compound, space group, system, lab value, theory, remark, result
LaInZnTeSe2, Pm, -, -, Hartree-Fock, -, volume per atom 40.3 Å³/atom
Ge3PS4Y8, "R-3m, No. 166", -, -, r2SCAN meta-GGA, -, D(E) averaged from about 0.4 eV below to about 0.4 eV above EF 0.185 states/eV per atom
L12 TiIr3, Pm-3m, "La substituting for Ti, 1 in 8", -, PET-OMAD-S (machine-learned potential), -, substitutional energy 3.77 eV
MoRuV, "P4/nmm, No. 129", -, -, r2SCAN+SOC, -, D(E) averaged from about 0.2 eV below to about 0.2 eV above EF 0.668 states/eV per atom
Mg3Rh3In, R-3m, "neutral In-on-Mg antisite, 28-atom cell, from the pure elements", -, PET-OMAD-S (machine-learned potential), -, formation enthalpy -0.24 eV
Cl6Cs2CuMn, "I4/mmm, No. 139", "neutral vacant chlorine site (Va(Cl)) (next to 1 Mn), cell size N_atoms = 30", -, r2SCAN+rVV10, -, total spin moment ms of the cell 13 μ_B; maximum spin magnetic moment on a single atom 4.374 μ_B
Ga3Al5P4As4, R3m, "neutral As vacancy (next to 4 Al), 48-atom cell, from the pure elements", -, SevenNet-0 (machine-learned potential), -, formation enthalpy 3.15 eV
N2Zr5, "P-1, No. 2", -, -, optB86b-vdW, -, D(E) averaged from about 0.4 eV below to about 0.4 eV above EF 0.722 states/eV per atom
211 MAX phase vanadium aluminium carbide, -, "substitutional bromine impurity at the carbon site (Br(C)), 1 of 8 replaced", -, r2SCAN+SOC, -, D(E) averaged from about 0.4 eV below to about 0.4 eV above EF 0.612 states/eV per atom
Tl5Br4I, C2/m, "(100) surface, 13.5 Å film", -, HSE06 hybrid DFT, -, theoretical energy gap 3.23 eV
arsenic monoxide (AsO), "P-1, No. 2", -, -, HSE06+D3(BJ), -, volume per atom 15.2 Å³/atom
HfS2Se2Ti, "C2/m, No. 12", -, -, r2SCAN+D3(BJ), -, theoretical energy gap 0.19 eV
BaFeMnP2, "I-4m2, No. 119", -, -, r2SCAN meta-GGA, doubtful, D(E) averaged from about 0.4 eV below to about 0.4 eV above EF 0.403 states/eV per atom; near-EF spin polarization 66.61 %; maximum spin magnetic moment on a single atom 3.578 μ_B
CoO2Pt delafossite, -, "substitutional chlorine impurity at the oxygen site (Cl(O)), 1 of 14 replaced", -, r2SCAN meta-GGA, -, "a 2.856 Å; lattice parameter c 18.06 Å; ⟨dNN⟩ (dopant site, 4-fold coordination) 2.103 Å; ΔV/V (per-atom volumes) 3.985 %"
Sc3Se, -, "film, in (001) orientation,, thickness ~8 Å, Al replacing the outermost Sc atoms", -, DFT-LDA, -, D(E) averaged from about 0.2 eV below to about 0.2 eV above EF 0.756 states/eV per atom
LaRhSr2, "R3m, No. 160", -, -, GGA-PBEsol, -, softest optical mode frequency at q = 0 (negative if unstable) 32.01 1/cm
Ag2ZnSiS2Te2, Fmm2, -, -, SevenNet-0 (machine-learned potential), -, θD from the mean sound velocity 164.9 K
Rh3V, "Pm-3m, No. 221", "(111)-oriented surface, d_slab = 8.7 Å", -, HSE06 hybrid DFT, -, D(E) averaged from about 0.2 eV below to about 0.2 eV above EF 0.781 states/eV per atom
CsMoO6Te, "P312, No. 149", -, -, GGA-PBEsol, -, E_f -1.64 eV/atom
RbKPt2O4, Amm2, -, -, GGA-PBEsol, -, E_f -0.99 eV/atom
niobium disulphide (NbS2), "P-6m2, No. 187", "2D form, thickness of 3 layers", "bulk NbS2 (2H, P63/mmc): band gap 0 eV (a metal, no gap)", rVV10, -, theoretical energy gap 0.00 eV
IrNZr3, "Cmcm, No. 63", "substitutional tin impurity at the zirconium site (Sn(Zr)) (15-fold site), 1 of 18 replaced", -, SG4, doubtful: it includes the strain energy of another functional's geometry, substitutional energy 1.55 eV
AuBr6Cs2Mn, "I4/mmm, No. 139", "(100)-oriented surface, d_slab = 11.6 Å", -, GGA-PBEsol, -, surface energy 0.12 J/m^2
CrPd2O6, -, "neutral O vacancy (next to 1 Cr and 2 Pd) in a sheet, 27-atom cell", -, GGA-PBEsol, "doubtful: the run may have ended in a false, metastable or unconverged electronic or spin state", E_vac − E_CBM 6.83 eV
calcium metavanadate (CaV2O6), "C2/m, No. 12", "substitutional carbon impurity at the oxygen site (C(O)) (site 3 of 3), 1 of 18 replaced", -, AM05, doubtful: it includes the strain energy of another functional's geometry, substitutional energy 8.55 eV
B2Fe2N3Y3, "I4/mmm, No. 139", "neutral vacant iron site (Va(Fe)), supercell size: 50 atoms, reference: pure elements", -, PET-OMat-S (machine-learned potential), -, formation enthalpy 1.92 eV
Ga3InN6Sc2, "R3, No. 146", -, -, GGA-PBEsol, -, effective mass of electrons 0.20 m_0
caesium tribromide (CsBr3), "Pnma, No. 62", "(010)-oriented surface, d_slab = 9.8 Å", -, r2SCAN meta-GGA, -, average nearest-neighbour interatomic distance 2.815 Å; separation of the film's two opposite outermost atomic planes 6.699 Å; min. internuclear distance 2.502 Å
ZrI3, P-31m, "neutral N interstitial, 24-atom cell", -, HSE06+D3(BJ), -, theoretical widest DOS gap near the Fermi level EF 0.790 eV; theoretical occupied-unoccupied gap 0.790 eV; total spin moment ms of the cell 1 μ_B; maximum spin magnetic moment on a single atom 0.298 μ_B
AuPt, "P6_3/mmc, No. 194", "(10-10)-oriented surface, d_slab = 12.1 Å", -, HISS, -, D(E) averaged from about 0.4 eV below to about 0.4 eV above EF 0.448 states/eV per atom
calcium tin oxide (CaSnO3), -, "film, in (110) orientation,, slab thickness of about 12 Å, indexed in the ordered cell, Ca atoms nearest the surface replaced with Pb", -, HISS, -, ionization potential (IP) 7.11 eV
Sn2S3Te, -, "Bi substituting for Sn (next to 4 S and 2 Te) in a sheet, 1 in 12", -, GGA-PBEsol, -, substitutional energy 0.97 eV